## reaction Ru(C6H6)(chd)* → Ru(cyclo[CCHCHCHCHCH])(chd)* + H* on Al-terminated RuAl(100) precovered with 22.3 Ru per nm², 1.61 nm² cell, chd: 1,3-cyclohexadiene
optB88-vdW//rev-vdW-DF2 results
remark: the same calculation in rev-vdW-DF2 missed its lab check on clean surfaces' barriers; the surface itself rearranges; an adsorbate's ring lies on the surface, and has nearly left its metal; it may split as it lands; the barrier may be far too high, as the path may not begin at the reactant's lowest pose; the program warned about an electronic state; the search may have missed a lower arrangement of the layer; a lower path, on which other bonds change too, may exist; the barrier may be too low, as DFT didn't follow the whole path
activation barrier from the adsorbed reactant: 1.54 eV

## amorphous In-Ga-Zn oxide (In:Ga:Zn = 4:1:1), Zn atom (bonded to 4 O; 3.98 Å from the defect) at an O vacancy (charge +2; the missing O was bonded to 2 In and 1 Ga; nearest metals Ga at 2.2 Å, In at 2.3 Å, In at 2.4 Å, Zn at 3.0 Å and In at 3.0 Å)
HSE06 on r²SCAN geometries results
remark: such values missed their lab check; a learned potential made the glass; includes a lasting rearrangement of the glass
quadrupole coupling C_Q of ⁶⁷Zn: 15.7 MHz

## Cu substituting for Si at the symmetric Σ3 [1-10] tilt grain boundary with (112) boundary plane in fluorite CoSi₂, solute on the roomiest Si site, 1.04 nm² of boundary per solute atom
DFT (r2SCAN) results
remark: not checked against measurements
segregation energy from a substitutional site in bulk CoSi2 (negative if bound): -0.85 eV

## F diffusion along the Σ7 (21-30)[0001] symmetric tilt grain boundary in hcp Ru
DFT-PBEsol results
remark: the same calculation in r2SCAN missed its lab check
energy of the substitutional F above the most stable state of F there: 0.00 eV
energy of the pair of substitutional F and a vacancy on Ru sites above the most stable state of F there: 0.60 eV
energy of the interstitial F above the most stable state of F there: 0.08 eV

## α-Al₂O₃, Nᵢ defect, total magnetic moment 2 μB for q = +1 and 1 μB for q = 0
DD-r²SCAN results
remark: the same atoms are lower as another defect; such values missed their lab check
vertical emission energy if radiative (electron capture at charge +1): 4.30 eV
vertical photoionization energy (electron release from charge 0): 8.34 eV
vertical emission energy if radiative (hole capture at charge 0): 1.81 eV
vertical photoionization energy (hole release from charge +1): 5.85 eV

## amorphous Ga-Zn oxide (Ga:Zn = 5:1), Ga atom (neighbours O at 1.84, 1.86, 1.87 and 1.94 Å; nearest metal Ga at 2.97 Å; 2.35 Å from the defect) at interstitial H (charge +1; as a hydroxyl; nearest metals Ga at 2.3 Å, Ga at 2.8 Å, Ga at 2.9 Å, Zn at 2.9 Å and Ga at 3.1 Å)
HSE06 on r²SCAN geometries results
remark: such values missed their lab check; a learned potential made the glass
quadrupole coupling C_Q of ⁷¹Ga: -14.7 MHz
field-gradient asymmetry η: 0.87

## rock-salt PbSe in Fm-3m, Znᵢ defect
DD-RSH-CAM results
distance from the Zn atom to its nearest neighbour, Se (charge +2): 2.51 Å

## OH⁻-mediated Si–N bond breaking in the SiF₃-N(SiH₃)₂ cluster model of silicon nitride in water, microsolvated by 6 additional waters, etchant at 1 mol L⁻¹, second alternative to the lowest-energy path found, associative mechanism
r²SCAN-D4/SMD//B3LYP-D4 results
remark: this method missed its lab check; rough, as a constrained structure stands in for a saddle; ωB97M-V's Si-N barriers are far below those from measured etch rates
Gibbs energy barrier at 25 °C (largest rise from the reactants or any minimum reached first): 63.5 kJ/mol

## polar orthorhombic (Pca21) Hf0.5Zr0.5O2 with Ba on 3.12% of the cation sites and W on 3.12% of the cation sites, stress-free, one quasi-random Hf15Zr15BaWO64 cell, uniform polarization reversal through the tetragonal structure
DFT (LDA) results
remark: the same calculation in r2SCAN+rVV10 missed its lab check; the tetragonal structure is no minimum here, so the path may pass by others; real films switch at far lower fields
intrinsic coercive field from the path's steepest slope (forward): 11.7 MV/cm
intrinsic coercive field from the path's steepest slope (backward): 11.0 MV/cm

## amorphous MgSiO3, reaction Si-O + HCl → Si-Cl + H-O of one molecule with one Si-O bond, at one 1.63 Å bond picked for a low transition state, with the attacked Si bonded to 4 O, and the leaving O to 1 Si and 2 Mg at angles of 113° and 127° to the bond
PBE0-D3(BJ) on r²SCAN+rVV10 geometries results
remark: a learned potential made the glass
theoretical gap of the cell at Γ (before the molecule comes): 6.20 eV

## gaseous W(CO)4(PMe3), name: tetracarbonyl(trimethylphosphine)tungsten
r²SCAN-D4//ωB97X-D3(BJ) results
remark: not checked against measurements
vertical ionization energy: 7.54 eV
adiabatic ionization energy: 7.42 eV
vertical electron affinity: 1.47 eV
adiabatic electron affinity: 1.76 eV
anion vertical detachment energy: 1.94 eV

## breaking of the Al-N bond in a cluster model of AlN, Al(OH)F(H₂O)-NHAl(OH)₂(H₂O), on reaction with HCl in the aqueous phase, 1 M pre-complexed etchant, +3 explicit H2O, new metal-ligand bond forms first
r²SCAN-D4/SMD//B3LYP-D4 results
remark: this method missed its lab check; includes the metal's uptake of water; the metal may hold too few waters; forms with a further bridge, which can be much lower, were left out
Gibbs energy of the reactant complex relative to the separated reactants (25 °C): -61.5 kJ/mol
Gibbs energy of the first transition state relative to the separated reactants (Al-Cl forms, 25 °C): -9.8 kJ/mol
Gibbs energy of the intermediate relative to the separated reactants (with the bond whole and a new group other than water on the metal, 25 °C): -35.1 kJ/mol
Gibbs energy of the second transition state relative to the separated reactants (Al-N breaks and H transfer, 25 °C): 22.7 kJ/mol
Gibbs energy of the product complex relative to the separated reactants (25 °C): -83.4 kJ/mol

## amorphous SiO2 with 4.1 OH per nm², band of the rock of CH3 bonded to N (one mode per cell) at the reacting site after the step O-H* + (O)2Hf(NEtMe)2* → (O)3Hf(NEtMe)* + HNEtMe (earlier: Hf(NEtMe)4 binds at O-H and loses NEtMe as HNEtMe, then the grafted group loses NEtMe as HNEtMe to another O-H), 1.5 nm² cell
DFT-PBEsol results
remark: not checked against measurements; one small patch, and a learned potential made the glass; the product may have lower forms; rough, from few k-points
infrared intensity (per cell, summed over both in-plane directions): 2.6 km/mol

## m-HfO₂, (La(Hf) + S(O)) complex, charge 0, spin 1/2, on the O site with 3 Hf at a mean 2.08 Å, about C1 symmetry, nucleus: Hf with 6 O at 2.05 to 2.20 Å and 1 S at 2.49 Å, 2.49 Å from the atom with the most spin
r²SCAN on HSE06 geometries results
remark: this charge is never the stable one
net spin on the atom (in its Voronoi cell): 0.000 electrons

## clean Co(0001) single-crystal surface, ordered monolayer of the phosphonic acid C10H6F17O3P (R-PO(OH)2 → RPO3H* + ½ H2, R = 1H,1H,2H,2H-perfluorodecyl), 3.17 × 10¹⁴ molecules/cm², 1 per cell
rev-vdW-DF2 results
remark: this kind of calculation missed its lab check
monolayer thickness (from the uncoated surface's top atom to the molecules', not counting H): 13.7 Å

## periclase (MgO), (Sc(Mg) + v(O)) complex, ground-state structure at each charge state q
hybrid DFT (HSE06) results
remark: not checked against measurements
relaxation volume (charge 0): 7.7 Å³

## a-GaZnO (Ga:Zn = 1:1), O atom (bonded to 3 Ga; 3.35 Å from the defect) at an O vacancy holding one H (charge +1; as H on metal; the missing O was bonded to 2 Ga and 1 Zn; nearest metals Ga at 1.8 Å, Ga at 2.7 Å, Zn at 3.0 Å, Zn at 3.5 Å and Ga at 3.6 Å)
LAK on r²SCAN geometries results
remark: such values missed their lab check; a learned potential made the glass
quadrupole coupling C_Q of ¹⁷O: 5.53 MHz

## amorphous InGaZnO4, O atom (bonded to 2 In and 1 Zn; to 2 In and 2 Ga without the defect; 3.24 Å from the defect) at an O vacancy holding one H (charge -1; as H on metal; the missing O was bonded to 1 In and 2 Ga; nearest metals Ga at 1.7 Å, Ga at 1.8 Å, In at 2.4 Å, Zn at 2.8 Å and Zn at 3.2 Å)
LAK on r²SCAN geometries results
remark: such values missed their lab check; a learned potential made the glass; metals trap two of the electrons, and in HSE06 such forms are almost never as stable as charge +1
quadrupole coupling C_Q of ¹⁷O: -3.36 MHz

## 4H-CSi, (Be(Si) + P(C)) complex, ground-state structure at each charge state q
hybrid DFT (HSE06) results
remark: not checked against measurements
change in formation energy at a hydrostatic volume change of -1.5% (charge -1, Fermi level at the valence band top): 200 meV
change in formation energy at a hydrostatic volume change of +1.5% (charge -1, Fermi level at the valence band top): -199 meV
change in formation energy at -2% biaxial strain in the (001) plane (charge -1, Fermi level at the valence band top): 389 meV
change in formation energy at +2% biaxial strain in the (001) plane (charge -1, Fermi level at the valence band top): -565 meV
change in formation energy at -1% strain under uniaxial stress along [100] in the most favourable orientation (charge -1, Fermi level at the valence band top): 22 meV
change in formation energy at +1% strain under uniaxial stress along [100] in the most favourable orientation (charge -1, Fermi level at the valence band top): -137 meV

## excess Bi atom in non-crystalline Ta₇₅Si₂₅, inserted into the largest voids, then relaxed, average over sites
RPBE on r²SCAN geometries results
remark: not checked against measurements; a learned potential made the glass
solution energy (against bulk Bi): 2.93 eV

## elementary step MoO₂Br₂* → MoOBr₂* + O* on Si-terminated MoSi₂(112) (tetragonal phase) at an initial O* coverage of 12.1 nm⁻², simulation cell of 1.24 nm² in the surface plane
optB88-vdW//rev-vdW-DF2 results
remark: the same calculation in rev-vdW-DF2 missed its lab check on clean surfaces' barriers; the layer has a lower arrangement that the search missed; the surface itself rearranges; may include a further rebuilding of the surface; any barrier to entering the layer is left out; only an estimate, as no saddle converged
energy of the transition state relative to the gas-phase reactant: -1.08 eV

## solid Ti(C13H19)2 (C13H19 has SMILES C=C(C)[CH-]C1=CCC2CC1C2(C)C), molecular crystal, P212121, Z = 8 (primitive cell)
rev-vdW-DF2 results
mean Ti-C bond length: 2.261 Å
shortest intermolecular H-H contact: 2.00 Å
shortest intermolecular C-H contact: 2.63 Å
shortest intermolecular C-C contact: 3.42 Å

## loss of one H atom from adsorbed Ir(CH₂CHCH₂)₃ to the Ir(111) surface, leaving Ir(CH₂CHCH₂)₂(CH₂CHCH)* and H*, at a CH₂CHCH₂ precoverage of 1.9 per nm², simulation cell of 1.61 nm² in the surface plane
harmonic transition-state theory on r²SCAN+rVV10//rev-vdW-DF2 results
remark: the same calculation in rev-vdW-DF2 missed its lab check on clean surfaces' barriers; any barrier to entering the layer is left out; may be too fast, as any rise to the separated fragments isn't counted
log10 of the reaction probability per collision from the gas (300 °C, if the layer doesn't block it): 0.0

## nitrogen dangling bond with three Ga neighbours plus an added F atom, near the interface of SiO₂ grown on the polar faces of GaN, N-face GaN(000-1)/SiO₂, interface no. 2, 1.1 Å on the GaN side
DFT (r2SCAN) results
remark: one site in one model; a lower structure may be missing; the passivant doesn't stay bonded at the defect; the defect moves or rebonds away from this site; the same calculation in HSE06 missed its lab check
transition level above valence band of GaN (0/-2): 1.69 eV